Calculated properties

crystal	symmetry	theory	E$_{form}$ [eV/atom]
Sn$_{6}$GePb$_{9}$	R3m	DFT-PBE	0.18
W2NbHfSi4	No. 25	DFT-PBE	-0.21